r2SCAN meta-GGA run on cubic Y-Ni-Al compound Y4NiAl [#216] finished: reflectance (450 nm) = 56 %, reflectance (550 nm) = 55 %, reflectance (633 nm) = 52 %, reflectance (650 nm) = 52 %
r2SCAN meta-GGA run on orthorhombic La-Rh-Pt-Zn compound La2RhPtZn4 [#38] finished: reflectance (450 nm) = 53 %, reflectance (550 nm) = 52 %, reflectance (633 nm) = 49 %, reflectance (650 nm) = 49 %
r2SCAN meta-GGA run on orthorhombic Ti-Ni-Al compound TiNi6Al5 [#71] finished: reflectance (450 nm) = 46 %, reflectance (550 nm) = 48 %, reflectance (633 nm) = 49 %, reflectance (650 nm) = 50 %
r2SCAN+rVV10 run on tetragonal lanthanum cobalt indium telluride (LaCoIn2Te) [#123] finished: reflectance (450 nm) = 49 %, reflectance (550 nm) = 44 %, reflectance (633 nm) = 45 %, reflectance (650 nm) = 46 %
r2SCAN meta-GGA run on monoclinic La-Rh-Pt compound La2RhPt [#11] finished: reflectance (450 nm) = 56 %, reflectance (550 nm) = 56 %, reflectance (633 nm) = 53 %, reflectance (650 nm) = 53 %
r2SCAN meta-GGA run on cubic V-Ru-Zn compound VRu2Zn [#225] finished: reflectance (450 nm) = 72 %, reflectance (550 nm) = 66 %, reflectance (633 nm) = 65 %, reflectance (650 nm) = 65 %
r2SCAN meta-GGA run on tetragonal Ba-Mg-In-Ga compound BaMgInGa2 [#119] finished: reflectance (450 nm) = 58 %, reflectance (550 nm) = 53 %, reflectance (633 nm) = 53 %, reflectance (650 nm) = 54 %
r2SCAN meta-GGA run on tetragonal strontium palladium gallium silicide (Sr2Pd4GaSi3) [#115] finished: reflectance (450 nm) = 56 %, reflectance (550 nm) = 71 %, reflectance (633 nm) = 70 %, reflectance (650 nm) = 69 %
r2SCAN meta-GGA run on hexagonal magnesium cobalt phosphide (Mg2Co12P7) [#174] finished: reflectance (450 nm) = 48 %, reflectance (550 nm) = 53 %, reflectance (633 nm) = 55 %, reflectance (650 nm) = 55 %
r2SCAN meta-GGA run on Y5AgGa2 [I4/mcm] finished: reflectance (450 nm) = 38 %, reflectance (550 nm) = 53 %, reflectance (633 nm) = 63 %, reflectance (650 nm) = 64 %
r2SCAN meta-GGA run on AgGa6Al2 [P-6m2] finished: reflectance (450 nm) = 93 %, reflectance (550 nm) = 93 %, reflectance (633 nm) = 93 %, reflectance (650 nm) = 93 %
r2SCAN meta-GGA run on tetragonal Pd-Cu-Au compound Pd2Cu3Au [#123] finished: reflectance (450 nm) = 55 %, reflectance (550 nm) = 61 %, reflectance (633 nm) = 65 %, reflectance (650 nm) = 66 %
r2SCAN meta-GGA run on orthorhombic cobalt nickel phosphide (CoNiP) [#62] finished: reflectance (450 nm) = 47 %, reflectance (550 nm) = 52 %, reflectance (633 nm) = 54 %, reflectance (650 nm) = 54 %
r2SCAN meta-GGA run on orthorhombic Mg-In-Sn compound Mg5InSn2 [#71] finished: reflectance (450 nm) = 75 %, reflectance (550 nm) = 73 %, reflectance (633 nm) = 73 %, reflectance (650 nm) = 73 %
r2SCAN meta-GGA run on Y3Cu4Si4 [Immm] finished: reflectance (450 nm) = 47 %, reflectance (550 nm) = 46 %, reflectance (633 nm) = 49 %, reflectance (650 nm) = 50 %
r2SCAN meta-GGA run on tetragonal Ca-Mg-Hf compound CaMg14Hf [#123] finished: reflectance (450 nm) = 78 %, reflectance (550 nm) = 77 %, reflectance (633 nm) = 77 %, reflectance (650 nm) = 78 %
r2SCAN meta-GGA run on tetragonal Ti-Pt-In compound TiPt9In2 [#123] finished: reflectance (450 nm) = 62 %, reflectance (550 nm) = 67 %, reflectance (633 nm) = 63 %, reflectance (650 nm) = 63 %
r2SCAN meta-GGA run on tetragonal La-Y-Mg-Zn compound LaYMgZn [#99] finished: reflectance (450 nm) = 59 %, reflectance (550 nm) = 57 %, reflectance (633 nm) = 61 %, reflectance (650 nm) = 61 %
r2SCAN meta-GGA run on tetragonal La-Sc-Rh-Sn compound La2ScRh4Sn3 [#115] finished: reflectance (450 nm) = 50 %, reflectance (550 nm) = 50 %, reflectance (633 nm) = 47 %, reflectance (650 nm) = 46 %
r2SCAN meta-GGA run on monoclinic yttrium zinc germanide (Y3Zn2Ge4) [#12] finished: reflectance (450 nm) = 51 %, reflectance (550 nm) = 52 %, reflectance (633 nm) = 52 %, reflectance (650 nm) = 52 %
r2SCAN meta-GGA run on La3Ir2Pt2Ge4 [Immm] finished: reflectance (450 nm) = 41 %, reflectance (550 nm) = 39 %, reflectance (633 nm) = 44 %, reflectance (650 nm) = 44 %
r2SCAN meta-GGA run on hexagonal Sc-Ni-Ru-In compound Sc3NiRu2In3 [#189] finished: reflectance (450 nm) = 51 %, reflectance (550 nm) = 50 %, reflectance (633 nm) = 51 %, reflectance (650 nm) = 51 %
r2SCAN meta-GGA run on orthorhombic ordered SrIn0.5Ga1.5 [#69] finished: reflectance (450 nm) = 39 %, reflectance (550 nm) = 40 %, reflectance (633 nm) = 53 %, reflectance (650 nm) = 53 %
r2SCAN meta-GGA run on orthorhombic Hf-Ir-Pt-Cu compound HfIrPtCu [#47] finished: reflectance (450 nm) = 59 %, reflectance (550 nm) = 58 %, reflectance (633 nm) = 58 %, reflectance (650 nm) = 58 %
r2SCAN+rVV10 run on SrAgTe2 [I4/mmm] finished: reflectance (450 nm) = 28 %, reflectance (550 nm) = 18 %, reflectance (633 nm) = 18 %, reflectance (650 nm) = 24 %
r2SCAN+rVV10 run on Au2P2S6 [C2/m] finished: reflectance (450 nm) = 20 %, reflectance (550 nm) = 22 %, reflectance (633 nm) = 22 %, reflectance (650 nm) = 23 %
r2SCAN meta-GGA run on cubic Y-Sc-Pd-Cu compound YScPdCu [#216] finished: reflectance (450 nm) = 27 %, reflectance (550 nm) = 50 %, reflectance (633 nm) = 57 %, reflectance (650 nm) = 58 %
r2SCAN meta-GGA run on hexagonal ordered Hf0.25Zr0.75 [#194] finished: reflectance (450 nm) = 60 %, reflectance (550 nm) = 63 %, reflectance (633 nm) = 61 %, reflectance (650 nm) = 60 %
r2SCAN meta-GGA run on cubic Sr-Pd-Zn compound Sr3Pd4Zn4 [#217] finished: reflectance (450 nm) = 46 %, reflectance (550 nm) = 50 %, reflectance (633 nm) = 60 %, reflectance (650 nm) = 62 %
r2SCAN meta-GGA run on orthorhombic nickel titanium sulfide (NiTiS2) [#62] finished: reflectance (450 nm) = 43 %, reflectance (550 nm) = 43 %, reflectance (633 nm) = 46 %, reflectance (650 nm) = 46 %
r2SCAN meta-GGA run on orthorhombic Y-Zr-Zn compound YZr5Zn6 [#71] finished: reflectance (450 nm) = 52 %, reflectance (550 nm) = 54 %, reflectance (633 nm) = 55 %, reflectance (650 nm) = 55 %
r2SCAN meta-GGA run on orthorhombic Y-Ni-Ru-Al compound Y2NiRuAl [#44] finished: reflectance (450 nm) = 55 %, reflectance (550 nm) = 53 %, reflectance (633 nm) = 51 %, reflectance (650 nm) = 51 %